With GFN1-xTB (tight binding), we obtain for Ta2NbSi9C12 [P31m, No. 157] a D(E) averaged from about 0.4 eV below to about 0.4 eV above EF of 0.380 states/eV per atom and an energy of mixing ΔE_mix (reference states: TaSi3C4 and NbSi3C4, both in space group P3m1) of -13.38 meV/atom.
With DFT-HSE06, we obtain for La2AlGaSe6 [R3, No. 146] a theoretical bandgap of 2.82 eV.
With DFT-PBEsol, we obtain for the (100) surface of HfSnO4 [Cmmm] (6.7 Å film) (remark: doubtful: it includes the strain energy of another functional's geometry) a surface energy of 0.91 J/m^2.
Calculations on the (100) surface of TiVO4 [I-4m2, No. 119] (t_film = 7.5 Å) with DFT-PBE yield a D(E) averaged from about 0.2 eV below to about 0.2 eV above EF of 0.354 states/eV per atom, a spin polarisation near the Fermi level of 69.05 % and a maximum local spin moment of 0.999 Bohr magnetons.
Calculations on neutral O_i in ordered Hf0.5Ti0.5Se2 [P-3m1, No. 164] (simulation box of 24 atoms) with DFT-PBEsol yield a D(E) averaged from about 0.4 eV below to about 0.4 eV above EF of 0.289 states/eV per atom.
Calculations on a (100) film of ZrO2 (about 9 Å thick, with Sn for the outermost Zr) with DFT-PBE yield a valence band maximum below the vacuum level of 5.75 eV.
Calculations on Si_Bi in a sheet of Bi2Te3 (25% Si doping) with DFT-PBEsol yield a thickness excluding van der Waals radii of 7.487 Å, an average distance from the impurity site to the 6 nearest atoms of 2.854 Å and a relative change in area per atom of -6.080 %.
Calculations on neutral O_i in rutile CrO2 (simulation box of 24 atoms) with DFT-PBE yield a D(E) averaged from about 0.4 eV below to about 0.4 eV above EF of 0.301 states/eV per atom, a spin polarisation near the Fermi level of 99.87 %, a total magnetic moment per cell of 16 Bohr magnetons and a maximum local spin moment of 2.427 Bohr magnetons.